Computed values

With DFT-PBE, we obtain for tetragonal LaNi₂Si₂ (space group I4/mmm) a DOS within ~0.2 eV of EF of 0.773 states/eV per atom.

Calculations on trigonal NbTa₂O₆ (space group P3̄m1) with DFT-r2SCAN yield a DOS within ~0.2 eV of EF of 0.538 states/eV per atom.

Calculations on monoclinic MnNbSi₂ (space group P2₁) (+1.6% uniaxial strain along [010]) with DFT-PBE yield a DOS within ~0.2 eV of EF of 0.655 states/eV per atom, a spin polarization near the Fermi level of 6.23 % and a maximum site-projected spin moment of 1.428 μB.

Calculations on cubic TlSrHg₂ (space group Fm3̄m) with PBE+rVV10L yield a DOS within ~0.2 eV of EF of 0.545 states/eV per atom and a mean Fermi velocity ⟨vF⟩ of 8.397 10⁵ m/s.

With DFT-PBE, we obtain for rhombohedral HfNbCSi (space group R3m) a DOS within ~0.2 eV of EF of 0.701 states/eV per atom and a mean Fermi velocity ⟨vF⟩ of 3.426 10⁵ m/s.

Calculations on hexagonal ZrMoS₄ (space group P6̄m2) with r²SCAN+rVV10 (remark: doubtful) yield a DOS within ~0.2 eV of EF of 0.156 states/eV per atom.

With DFT-PBE, we obtain for rhombohedral HfNiSi₄ (space group R3̄m) a DOS within ~0.2 eV of EF of 0.322 states/eV per atom.

With DFT (LDA), we obtain for trigonal WVS₃Te (space group P3m1) a DOS within ~0.2 eV of EF of 0.570 states/eV per atom, a maximum site-projected spin moment of 0.001 μB and a spin polarization near the Fermi level of -29.14 %.

With PW91, we obtain for cubic As (space group Pm3̄m) (remark: doubtful) a DOS within ~0.2 eV of EF of 0.422 states/eV per atom.

With DFT-PBE, we obtain for tetragonal HgSnSTe (space group P4/mmm) (at 1.5 GPa) a DOS within ~0.2 eV of EF of 0.384 states/eV per atom.

With DFT-PBE, we obtain for an isolated sheet of NbS₂ a DOS within ~0.2 eV of EF of 0.904 states/eV per atom and an average in-plane Young's modulus Y2D of 88.95 N/m.

With DFT-PBE, we obtain for rhombohedral LaCo₂BO₆ (space group R32) a DOS within ~0.2 eV of EF of 0.774 states/eV per atom, a spin polarization near the Fermi level of -68.22 % and a maximum site-projected spin moment of 1.975 μB.

With DFT-PBEsol, we obtain for hexagonal TaP (space group P6̄m2) (on the lattice of MoP) a DOS within ~0.2 eV of EF of 0.152 states/eV per atom, a mean Fermi velocity ⟨vF⟩ of 4.727 10⁵ m/s, a G_Hill of 158.8 GPa, an E_VRH of 407.3 GPa, an elastic tensor component C11 of 402.2 GPa and an elastic tensor component C12 of 206.9 GPa.

Calculations on tetragonal PtHg₃Se₃Te (space group P4/mmm) with DFT-PBEsol (remark: doubtful) yield a DOS within ~0.2 eV of EF of 0.448 states/eV per atom.

Calculations on monoclinic Sn₄Ge₃ (space group C2/m) (at 2 GPa) with RPBE+SOC (remark: doubtful) yield a DOS within ~0.2 eV of EF of 0.462 states/eV per atom.

With revTPSS, we obtain for orthorhombic Ni₂OSI₂ (space group Pmm2) a DOS within ~0.2 eV of EF of 0.516 states/eV per atom.